Computed values

When ScGa(BO3)2 in R-3, rhombohedral is calculated with DFT-HSE06, the calculated least direct gap is 6.68 eV and the calculated band gap with spin-orbit coupling is 6.51 eV.
When Rb2CoPdO4 in Amm2, orthorhombic is calculated with DFT-HSE06, the calculated least direct gap is 2.33 eV.
When TlMoF4 in C2/c, monoclinic is calculated with DFT-HSE06, the calculated least direct gap is 3.77 eV.
We ran DFT-HSE06 on K2TlAlO4 in I-4, tetragonal and found that its calculated least direct gap is 3.56 eV, its calculated band gap with spin-orbit coupling is 3.34 eV and its calculated least direct gap with spin-orbit coupling is 3.56 eV.
When Tl2GaTiBr6 in P-1, triclinic is calculated with r²SCAN+U+rVV10, the calculated least direct gap is 1.76 eV and the calculated band gap with spin-orbit coupling is 1.62 eV.
When LiPSe2 in Cc, monoclinic is calculated with DFT-r2SCAN, the calculated least direct gap is 1.19 eV.
We ran DFT-HSE06 on C20H28Ag2N4O10S2 in P-1 and found that its calculated least direct gap is 3.89 eV and its calculated band gap with spin-orbit coupling is 3.64 eV.
We ran DFT-HSE06 on MgCrSiO5 in C2/c, monoclinic and found that its calculated least direct gap is 1.75 eV.